DFT results

Formula  System  Theory  Remark  ¹⁷O QCC (C_Q) [MHz]  η_Q
amorphous InGaZnO4  O atom (bonded to 2 Ga and 1 Zn; 3.80 Å from the defect) at interstitial H (charge +1; as a hydroxyl; nearest metals Zn at 2.2 Å, In at 2.5 Å, In at 2.6 Å, Ga at 2.6 Å and In at 2.7 Å)  DFT (r2SCAN)  such values missed their lab check; a learned potential made the glass  4.67  0.22